First-principles data

PBEsol+D3(BJ) predicts that tetragonal Ag4Ca2Ba2Te3SF4 (I4mm) (remark: doubtful: it includes the strain energy of another functional's geometry) has an energy of mixing ΔE_mix (reference states: BaCaAg2Te2F2 and BaCaAg2S2F2, both in space group P4mm) of 22.85 meV/atom.
PBEsol+D3(BJ) predicts that orthorhombic Ag2CaBaTeSF2 (Imm2) (remark: doubtful: it includes the strain energy of another functional's geometry) has an energy of mixing ΔE_mix (reference states: BaCaAg2Te2F2 and BaCaAg2S2F2, both in space group P4mm) of 28.68 meV/atom.